- TiN(111) ending in a complete oxygen layer at the would-be nitrogen sites, with every third O atom bonded to H, reaction O-H* + MoOCl4 → O-MoOCl3* + HCl, lateral cell area: 0.93 nm²: r²SCAN+rVV10 (remark: this method missed its lab check on barriers; a lower path may exist) E_TS relative to the separated reactants -1.37 eV
- bare (0001) face of ruthenium, reaction C4H7O* + H2 → butanal + H* at a full inhibitor layer of butanal (bound by butanal → C4H7O* + ½ H2; 3.8 per nm²), lateral cell area: 1.57 nm²: rev-vdW-DF2//r²SCAN+rVV10 (remark: r2SCAN+rVV10 missed its lab check on layers' densities and losses) E_TS relative to the separated reactants -0.15 eV, largest E_a from a path minimum 0.34 eV, ΔE, separated reactants → adsorbed products -0.26 eV, ΔE_rxn (separated reactants → separated products) 0.68 eV, overall energy change from isolated reactants to isolated products (with annealing of the surface) 0.52 eV, energy of desorption of the volatile product 0.94 eV
- a-Si3N4 slab terminated by NH2 (4.3 nm⁻²) and NH (4.3 nm⁻²), reaction N-H* + HfCpCl3 → N-Hf(C5H5)Cl2* + HCl (HfCpCl3 = trichloro(cyclopentadienyl)hafnium) at a full inhibitor layer of acetylacetone (enol) (bound by Hacac + NH2* → C5H7O2* + NH3; 3.4 per nm²), lateral cell area: 1.16 nm²: optB88-vdW//r²SCAN+rVV10 (remark: not checked against measurements; from a constrained structure, not a true saddle; its edge-sharing tetrahedra may be unusually reactive; one patch of a glass that a learned potential made; the slab has a lower form) E_TS relative to the separated reactants 4.87 eV, transition-state energy relative to the adsorbed state 6.10 eV, shift of the transition-state energy by the inhibitor, inhibited less uninhibited surface, each at its best site 5.53 eV
- amorphous SiO2 with 4.1×10¹⁴ OH/cm², reaction O-[C4H12NSi]* + MoO2Cl2 → O-MoOCl2(O[C4H12NSi])* at a full inhibitor layer of bis(dimethylamino)dimethylsilane (bound by SiMe2(NMe2)2 + H* → SiC4H12N* + C2H7N; 2.1 per nm²), less one molecule per cell,, lateral cell area: 1.45 nm²: r²SCAN+rVV10 (remark: not checked against measurements; from a constrained structure, not a true saddle; one patch of a glass that a learned potential made; the reference layer relaxed to a lower form; the slab has a lower form) E_TS relative to the separated reactants 0.83 eV, transition-state energy relative to the adsorbed state 1.53 eV
- bare Cu(111), reaction Hf(OtBu)4 → Hf(OtBu)3* + OtBu* (Hf(OtBu)4 = tetrakis(tert-butoxo)hafnium) at a full inhibitor layer of ethanol (bound by EtOH → C2H5O* + ½ H2; 4.7 per nm²), less one molecule per cell,, 1.48 nm² cell: r²SCAN+rVV10 (remark: not checked against measurements; includes a rearrangement of the surface; the inhibitors move aside, over an unknown barrier) E_TS relative to the separated reactants 0.60 eV, transition-state energy relative to the adsorbed state 1.57 eV, shift of the transition-state energy by the inhibitor, inhibited less uninhibited surface, each at its best site 1.63 eV
- amorphous Si2N2O surface terminated with 1.7 NH2, 3.4 OH and 3.4 NH groups per nm², reaction N-H* + GeCl4 → N-GeCl3* + HCl, lateral cell area: 1.18 nm²: ωB97M-V//r²SCAN+rVV10 (remark: r2SCAN+rVV10 missed its lab check on barriers; its edge-sharing tetrahedra may be unusually reactive; one patch of a glass that a learned potential made; the slab has a lower form) E_TS relative to the separated reactants 0.06 eV
- a-SiC:H with 42 at.% H (modeled as Si40C44H60), reaction Si-C + HF → Si-F + H-C of one molecule with one Si-C bond, on average for 3 bonds taken as representative: r²SCAN+rVV10 (remark: barely checked against measurements; the glass is a bond-switching model; probably about 0.2 eV too low, to judge by coupled cluster on molecules; at some sites a higher saddle may lie on the way) E_TS (vs. free gas + empty glass) 1.91 eV, energy barrier relative to the most stable pre-reaction complex at the bond 1.93 eV
- amorphous WO3 with 4.1 × 10¹⁴ OH/cm² (model of W native oxide), reaction Ru(tmm)(CO)3 → Ru(tmm)(CO)2* + CO (Ru(tmm)(CO)3 = tricarbonyl(trimethylenemethane)ruthenium) at a full inhibitor layer of trimethoxy(propyl)silane (bound by Si(nPr)(OMe)3 + H* → SiC5H13O2* + CH4O; 2.0 per nm²), less one molecule per cell,, lateral cell area: 1.46 nm²: r²SCAN+rVV10 (remark: not checked against measurements; from a constrained structure, not a true saddle; one patch of a glass that a learned potential made) E_TS relative to the separated reactants 1.36 eV, transition-state energy relative to the adsorbed state 2.19 eV, shift of the transition-state energy by the inhibitor, inhibited less uninhibited surface, each at its best site 0.43 eV
- amorphous SiOC (9 at.% C, no H, modeled as Si42C10O64), reaction Si-O + HCl → Si-Cl + H-O of one molecule with one Si-O bond, min. found across such bonds: r²SCAN+rVV10 (remark: barely checked against measurements; the glass is a bond-switching model; probably about 0.2 eV too low, to judge by coupled cluster on molecules) E_TS (vs. free gas + empty glass) 0.11 eV
- B- and P-doped silica glass with B:P:Si = 3:2:14 (simulated as Si28B6P4O75), reaction P=O + HF → P(F)-OH of one molecule with one P=O bond, at one 1.45 Å bond picked as typical, with the attacked P bonded to O at 1.45, O at 1.57, O at 1.57 and O at 1.58 Å, and the double bond's O to P at 1.45 Å, the 2nd of 2 such: rev-vdW-DF2 on r²SCAN+rVV10 geometries (remark: barely checked against measurements; the glass is a bond-switching model; probably about 0.2 eV too low, to judge by coupled cluster on molecules) E_TS (vs. free gas + empty glass) 0.35 eV, energy barrier relative to the most stable pre-reaction complex at the bond 1.13 eV
- bare (110) face of tungsten, reaction AlMe3 → AlMe2* + Me* (AlMe3 = trimethylaluminium) at a full inhibitor layer of acetic acid (bound by AcOH → C2H3O2* + ½ H2; 7.4 per nm²), less one molecule per cell,, lateral cell area: 1.48 nm²: optB88-vdW//r²SCAN+rVV10 (remark: not checked against measurements; from a constrained structure, not a true saddle; the inhibitors move aside, over an unknown barrier; the true top may be higher) E_TS relative to the separated reactants 1.38 eV, transition-state energy relative to the adsorbed state 1.53 eV
- Mo native oxide, modeled as a-MoO3 with 4.1 OH/nm², reaction [C6H6N]* + MoCl5 → Cl* + [C6H6N]MoCl4 at a full inhibitor layer of aniline (bound by aniline + OH* → C6H6N* + H2O; 2.7 per nm²), less one molecule per cell,, lateral cell area: 1.46 nm²: HSE06-D3(BJ)//r²SCAN+rVV10 (remark: not checked against measurements; a structure isn't fully relaxed; an inhibitor lifts off the surface, over an unknown barrier; from a constrained structure, not a true saddle; its electronic state is in doubt; one patch of a glass that a learned potential made) E_TS relative to the separated reactants -0.93 eV, transition-state energy relative to the adsorbed state 0.95 eV
- amorphous SiBCN with 8% H (modelled as Si28B24N54C8H10), reaction B-C + HF → B-F + H-C of one molecule with one B-C bond, at one 1.59 Å bond picked for a low transition state, with the attacked B bonded to 2 N and 1 C, and the leaving C to 3 B and 1 Si at angles of 99°, 116° and 126° to the bond: r²SCAN on r²SCAN+rVV10 geometries (remark: barely checked against measurements; the glass is a bond-switching model; this glass's gap and easiest reactions may be those of defects; probably about 0.2 eV too low, to judge by coupled cluster on molecules) E_TS (vs. free gas + empty glass) 0.22 eV, energy barrier relative to the most stable pre-reaction complex at the bond 0.88 eV
- amorphous hydrogenated silicon nitride (SiN:H) with 20 atomic percent hydrogen (simulation cell Si44N62H26), reaction Si-N + CH3OH → Si-OCH3 + H-N of one molecule with one Si-N bond, on average for 3 bonds taken as representative: rev-vdW-DF2 on r²SCAN+rVV10 geometries (remark: barely checked against measurements; the glass is a bond-switching model; probably about 0.2 eV too low, to judge by coupled cluster on molecules; many such bonds gave no path; at some sites the attacked bond doesn't fully break; a higher saddle may lie on the way; at some sites it includes a lasting rearrangement of the glass) E_TS (vs. free gas + empty glass) 2.87 eV
- amorphous HfO2 with 6.7×10¹⁴ OH/cm², reaction [C3H7O]* + HfCp(NMe2)3 → NMe2* + [C3H7O]Hf(C5H5)(NMe2)2 (HfCp(NMe2)3 = (cyclopentadienyl)tris(dimethylamido)hafnium) at a full inhibitor layer of isopropanol (bound by iPrOH + OH* → C3H7O* + H2O; 5.0 per nm²), less one molecule per cell,, lateral cell area: 1.19 nm²: ωB97M-V//r²SCAN+rVV10 (remark: not checked against measurements; from a constrained structure, not a true saddle; one patch of a glass that a learned potential made) E_TS relative to the separated reactants 3.02 eV, transition-state energy relative to the adsorbed state 3.83 eV
- amorphous SiOₓ with x = 1.5 (modelled as Si44O66), reaction Si-Si + HF → Si-F + H-Si of one molecule with one Si-Si bond, lowest found in a search over such bonds: rev-vdW-DF2 on r²SCAN+rVV10 geometries (remark: barely checked against measurements; the glass is a bond-switching model; probably about 0.2 eV too low, to judge by coupled cluster on molecules) E_TS (vs. free gas + empty glass) 0.55 eV